DFT results

a-SiO2 with a surface OH coverage of 4.1 per nm², reaction O-H* + MoCl5 → O-MoCl4* + HCl at a full inhibitor layer of (3-aminopropyl)triethoxysilane (bound by APTES + H* → SiC7H18NO2* + C2H6O; 1.4 per nm²), in-plane cell area 1.45 nm² by r²SCAN+rVV10 (remark: not checked against measurements; an unconfirmed saddle; one patch of a glass that a learned potential made; the slab has a lower form) => ΔE‡ relative to the separated reactants 0.09 eV, activation energy Ea referenced to the adsorbed state 0.75 eV, ΔE‡ shift of the TS level by the inhibitor (inhibited − uninhibited, best site on each) 0.51 eV